First-principles data

Within rev-vdW-DF2, Al(CH3CH(CH2)CH3) adsorbed on Al-terminated D023-ZrAl3(110) is found to have a d(Al_ads–Zr_surf), shortest of 2.70 Å, a nearest-neighbour distance from adsorbate Al to surface Al of 2.91 Å, an intramolecular Al–C bond length of the adsorbed species of 1.99 Å and a largest C-C bond length inside the adsorbate of 1.54 Å.